Calculated properties

SrCu3Mn4O12 (space group Im-3) was studied in r²SCAN, where its maximum local magnetic moment equals 2.44 μB and its saturation magnetic polarisation Js equals 0.56 T.
Within r2SCAN+rVV10, the thallium yttrium telluride TlYTe2 (space group P63/mmc, No. 194) is found to have a computed band gap Eg of 0.9 eV.